## Sc$_2$InAl$_5$N$_8$ [Pm, No. 6], point defect $\mathrm{V_{N}}^{0}$ (site 5 of 8), 32-atom supercell, elemental reference states
GGA-PBEsol results
formation enthalpy: 2.41 eV

## Hf$_2$N [Pnnm, No. 58], point defect $\mathrm{N_{i}}^{0}$, in the nitrogen-rich limit, using a cell of 24 atoms
PET-OMAD-S (machine-learned potential) results
formation enthalpy: -3.48 eV

## MgPdGa [P-6m2], neutral Mg-on-Ga antisite, 36-atom cell, from the pure elements
r2SCAN+SOC results
formation enthalpy: 0.32 eV

## Pb$_3$S$_2$Te [P$\bar{1}$, No. 2], point defect $\mathrm{V_{Pb}}^{0}$ (next to 5 S and 1 Te), 24-atom supercell, elemental reference states
r2SCAN meta-GGA results
formation enthalpy: 2.46 eV